First-principles data

formula; space group; system; functional; remark; result
ZnO; -; complex formed by a lithium-for-zinc substitution and an oxygen vacancy defect, charge 0, spin 1/2, about Cs symmetry, nucleus: Zn with 3 O at 1.94 to 1.95 Å, with the most spin, mean of 2 alike; r2SCAN on HSE06 geometries; this charge is never the stable one; "quadrupole coupling eQVzz/h of ⁶⁷Zn 36.5 MHz; net spin on the atom (in its Voronoi cell) 0.186 electrons"
cassiterite (SnO2); -; zinc-for-tin substitution, charge -1, spin 1/2, about Cs symmetry, nucleus: Zn with 6 O at 2.01 to 2.28 Å, part of the defect, 2.28 Å from the atom with the most spin; DD-PBE0 on HSE06 geometries; -; "quadrupole coupling eQVzz/h of ⁶⁷Zn 10.4 MHz; net spin on the atom (in its Voronoi cell) -0.003 electrons"
alpha-Al2O3; R-3c, rhombohedral; complex formed by a carbon-for-aluminum substitution and a zinc-for-aluminum substitution, charge +3, spin 3/2, about C3 symmetry, nucleus: Zn with 3 O at 1.88 Å, part of the defect, 5.19 Å from the atom with the most spin; r2SCAN on HSE06 geometries; "a state with opposed spins is lower; the ground state is unsure"; "quadrupole coupling eQVzz/h of ⁶⁷Zn 46.6 MHz; net spin on the atom (in its Voronoi cell) 0.000 electrons"
AlN; -; complex formed by a titanium-for-aluminum substitution and a zinc-for-aluminum substitution, charge -1, spin 1/2, about Cs symmetry, nucleus: Zn with 4 N at 2.00 to 2.05 Å, part of the defect, 2.95 Å from the atom with the most spin; HSE06; -; "quadrupole coupling eQVzz/h of ⁶⁷Zn 9.30 MHz; field-gradient asymmetry η 0.54; net spin on the atom (in its Voronoi cell) 0.003 electrons"